Calculated properties

W2Mo3S6Se4 [Cm, no. 8], neutral V_{W} (next to 3 S and 3 Se), 30-atom simulation cell; HSE06+D3(BJ) (remark: doubtful); net spin magnetic moment per cell: 0.000 μB
In2Al3P2As3 [Cm, no. 8], neutral V_{P} (next to 2 Al and 2 In), 30-atom simulation cell; LDA (remark: doubtful); net spin magnetic moment per cell: 0.000 μB; maximum local spin moment: 0.000 μB
In2AlP3 [P3m1], Cd substituting for In (site 3 of 4), 1 in 16; HSE06 (remark: doubtful); net spin magnetic moment per cell: 0.000 μB; maximum local spin moment: 0.000 μB
wurtzite CdTe [P63mc], Sn substituting for Te, 1 in 18; r2SCAN+rVV10; net spin magnetic moment per cell: 1.998 μB; maximum local spin moment: 0.426 μB
Li2BF5 [I41/amd], neutral B vacancy, 32-atom cell; r2SCAN (remark: doubtful: the cell, or its vacuum, may be too small for this result); net spin magnetic moment per cell: 1 μB; maximum local spin moment: 0.255 μB
Cd3S2Se [Fdd2], Sb substituting for Se, 1 in 4; r2SCAN+D4 (remark: doubtful: the moment doesn't fit the electron count, so bands are partly filled on this k-mesh); net spin magnetic moment per cell: 0.778 μB; maximum local spin moment: 0.240 μB
Ag3CuCo2Sn2 [R-3m, no. 166], neutral V_{Sn}, 32-atom simulation cell; HISS (remark: doubtful); net spin magnetic moment per cell: 15.73 μB
dinickel orthosilicate (Ni2SiO4) [Fd-3m, no. 227], Pt_{Ni}, 1 out of 8; BEEF-vdW; net spin magnetic moment per cell: 14 μB; maximum local spin moment: 1.585 μB
BaSrBiSbO6 [R3], Pb substituting for Bi, 1 in 4; r2SCAN (remark: doubtful); net spin magnetic moment per cell: 0.926 μB
In5Ga2AlN8 [P3m1], neutral Ga vacancy (site 2 of 2), 48-atom cell; r2SCAN; net spin magnetic moment per cell: 3 μB; maximum local spin moment: 0.620 μB
Rb4PbBr6 [R-3c], In substituting for Pb, 1 in 4; LDA; net spin magnetic moment per cell: 1 μB; maximum local spin moment: 0.493 μB
monoclinic zinc molybdenum oxide, Si_{Zn}, 1 out of 4; HSE06 (remark: doubtful); net spin magnetic moment per cell: 2 μB
Ba3MgFe2O9 [P-3m1, no. 164], Mn_{Fe}, 1 out of 6; r2SCAN+rVV10; net spin magnetic moment per cell: 1 μB; maximum local spin moment: 2.431 μB
Se2S [P2_1, no. 4], Cl_{Se} (site 2 of 2), 1 out of 24; rVV10; net spin magnetic moment per cell: 1 μB; maximum local spin moment: 0.235 μB
HfCl2Br2 [P2/c, no. 13], La_{Hf}, 1 out of 6; r2SCAN+rVV10; net spin magnetic moment per cell: 1 μB; maximum local spin moment: 0.440 μB
LiNbO3-type zinc metatitanate [R3c, no. 161], P_{O}, 1 out of 24; PBEsol+U; net spin magnetic moment per cell: 1 μB; maximum local spin moment: 0.311 μB
ScGa2AlN4 [Cmmm], Fe substituting for Ga, 1 in 8; r2SCAN; net spin magnetic moment per cell: 5 μB; maximum local spin moment: 3.865 μB
CaB2GeO6 [R-3], Ga substituting for Ge, 1 in 4; r2SCAN+rVV10; net spin magnetic moment per cell: 1 μB; maximum local spin moment: 0.068 μB
scandium orthotantalate (ScTaO4) [P2/m, no. 10], neutral V_{Ta}, 24-atom simulation cell; r2SCAN+D3(BJ) (remark: doubtful: the cell, or its vacuum, may be too small for this result); net spin magnetic moment per cell: 3 μB; maximum local spin moment: 0.637 μB
KIrS2 [R-3m, no. 166], neutral V_{Ir}, 28-atom simulation cell; mTASK; net spin magnetic moment per cell: 3 μB; maximum local spin moment: 0.258 μB
beta-distrontium silicate [P2_1/c, no. 14], Ag_{Si}, 1 out of 4; r2SCAN; net spin magnetic moment per cell: 3 μB; maximum local spin moment: 0.642 μB
LiC2HO2 [P-1], N substituting for O (site 2 of 2), 1 in 16; PBEsol (remark: doubtful: the cell isn't fully relaxed); net spin magnetic moment per cell: 1 μB; maximum local spin moment: 0.442 μB
SrMg5P4 [P-3m1, no. 164], neutral V_{P} (7-fold site), 40-atom simulation cell; LDA (remark: doubtful: the moment doesn't fit the electron count, so bands are partly filled on this k-mesh); net spin magnetic moment per cell: 0.894 μB; maximum local spin moment: 0.022 μB
InSbSe3, Pb substituting for In in a sheet, 14.3% Pb; PBEsol; net spin magnetic moment per cell: 0.996 μB; maximum local spin moment: 0.082 μB